First-principles data

DFT-HSE06 run on cadmoselite (cadmium selenide), F_{i} finished: distance from the F atom to its nearest neighbour, Cd (charge +1) = 2.22 Å